{"formula": "monoclinic Ge3 N8 Si3", "sg": "C2, No. 5", "case": "+1% axial strain along [100] at fixed cross-section", "xc": "PBE", "remark": "doubtful", "hole eff. mass (directional harmonic avg.) [mₑ]": 1.465}
{"formula": "rhombohedral Al2 Ga2 In3 P7", "sg": "R3m, No. 160", "xc": "LDA", "hole eff. mass (directional harmonic avg.) [mₑ]": 0.232}
{"formula": "cubic Bi1 Co1 Zr1", "sg": "F-43m, No. 216", "xc": "PBE", "hole eff. mass (directional harmonic avg.) [mₑ]": 1.210}
{"formula": "pre-perovskite PbTiO3", "sg": "I4/m", "xc": "PBE", "hole eff. mass (directional harmonic avg.) [mₑ]": 1.215}
{"formula": "hexagonal boron nitride", "case": "P = 4.5 GPa", "xc": "r2SCAN+rVV10", "remark": "doubtful", "hole eff. mass (directional harmonic avg.) [mₑ]": 0.901}
{"formula": "orthorhombic Ge2 Li1 N3", "sg": "Cmc21, No. 36", "xc": "PBEsol", "hole eff. mass (directional harmonic avg.) [mₑ]": 0.815}
{"formula": "monoclinic Cu2 In1 O4 Sc1", "sg": "C2/m, No. 12", "case": "+3% uniaxial strain parallel to [001]", "xc": "r2SCAN", "remark": "doubtful", "hole eff. mass (directional harmonic avg.) [mₑ]": 3.391}
{"formula": "tetragonal H8 N4 Rb1 Sc1", "sg": "P4/n, No. 85", "xc": "PBE", "remark": "doubtful", "hole eff. mass (directional harmonic avg.) [mₑ]": 5.715}
{"formula": "CdSn5S6", "sg": "Pm", "case": "-0.75% biaxial strain in the (010) plane", "xc": "r2SCAN+rVV10", "hole eff. mass (directional harmonic avg.) [mₑ]": 0.302, "elastic strain energy [meV/atom]": 0.519, "direction-averaged in-plane stress σip (positive for tension) [GPa]": -0.470}
{"formula": "Li2BiVO6", "sg": "R3", "case": "on the lattice of Li2BiNbO6", "xc": "PBEsol", "remark": "doubtful", "hole eff. mass (directional harmonic avg.) [mₑ]": 1.604}
{"formula": "CaCl2-type CaBr2", "sg": "Pnnm", "xc": "PBE+D3(BJ)", "hole eff. mass (directional harmonic avg.) [mₑ]": 0.924}
{"formula": "monoclinic Al2 As3 Ga4 P3", "sg": "Cm, No. 8", "case": "+1% uniaxial strain parallel to [010]", "xc": "PBE", "hole eff. mass (directional harmonic avg.) [mₑ]": 0.207, "elastic strain energy [meV/atom]": 0.745, "uniaxial tensile stress (negative in compression) [GPa]": 1.142}
{"formula": "monoclinic As6 H12 O4 Pd1", "sg": "C2/m, No. 12", "xc": "r2SCAN+rVV10", "hole eff. mass (directional harmonic avg.) [mₑ]": 1.597}
{"formula": "tetragonal potassium dichloroargentate", "sg": "P4/mmm, No. 123", "xc": "PBEsol", "hole eff. mass (directional harmonic avg.) [mₑ]": 0.781, "arithmetic mean of the Voigt and Reuss shear moduli [GPa]": 11.52, "Hill-averaged Young's modulus [GPa]": 30.96, "C11 [GPa]": 46.90, "C12 [GPa]": 35.23}
{"formula": "hexagonal O9 Si3 Y2", "sg": "P63/mcm, No. 193", "xc": "PBE", "hole eff. mass (directional harmonic avg.) [mₑ]": 3.443}
{"formula": "MgCd2ZnS4", "sg": "P3m1", "case": "+2% uniaxial strain along [1-100], other dimensions held", "xc": "mBJ", "hole eff. mass (directional harmonic avg.) [mₑ]": 0.751}